Simulation summary

Compound & Case & Theory & Remark & Average Hf-O bond length to the surface before the kick [Å] & Average Hf-F bond length to the surface before the kick [Å] & r(F–Hf) of the bond to the substrate prior to the kick [Å] & Hf-F bond length within the group before the kick [Å] & Group Bader charge q_Bader before recoil [e] & pre-recoil Bader charge QB of the Hf that receives the kick [e] \\
\hline
initially bare amorphous HfO2, then modified (O replaced by 2 F: 10.0 per nm²) & recoil ejection of HfF from the surface, kick along the outward normal to the group HfF as a whole with ligands that it shared with its neighbours, which has 3 Hf-O, 2 Hf-F and 1 F-Hf bonds to the surface and whose Hf lies 3.39 Å below the highest atom, 1.19 nm² cell at 0 K & DFT-r2SCAN & a learned potential made the glass & 2.04 & 2.06 & 2.18 & 2.02 & 1.98 & 2.70 \\